Computed values

HSE06 predicts that Mg on Ga's site next to Mn on Ga's site in wurtzite GaN (P63mc) (charge 0, spin 3/2, about Cs symmetry, nucleus: Mn with 4 N at 1.81 to 1.94 Å, part of the defect and with the most spin) (remark: not checked against measurements) has a CQ(⁵⁵Mn) of 73.4 MHz and a η of 0.79.